Computed values

Formula  System  Theory  ⁶⁹Ga quadrupole coupling constant [MHz]  Site spin magnetisation (Voronoi-cell integration) [electrons]
β-Ga2O3  complex formed by gallium-site calcium and a vacancy on the gallium sublattice (Ca_{Ga}–V_{Ga}), charge -1, spin 1/2, on the Ga site with 4 O at a mean 1.84 Å and the Ga site with 6 O at a mean 2.00 Å, about C1 symmetry, nucleus: Ga with 4 O at 1.83 to 1.85 Å, 3.96 Å from the atom with the most spin  DD-PBE0 on HSE06 geometries  16.8  0.001
GaN  complex formed by gallium-site iron and a beryllium interstitial defect (Fe_{Ga}–Be_{i}), charge +2, spin 5/2, about Cs symmetry, nucleus: Ga with 4 N at 1.93 to 1.95 Å, 3.2 Å from the atom with the most spin  PBEsol on HSE06 geometries  -5.35  0.017